Simulation summary

When monoclinic SnGe3Se4 (space group Pm, monoclinic) is calculated with HSE03, the calculated band gap is 0.92 eV.

We ran GGA-PBEsol on SnSi3O8 (space group P2/m) (+1.5% uniaxial strain along [001], other dimensions held) and found that its conduction-band effective mass is 0.40 mₑ.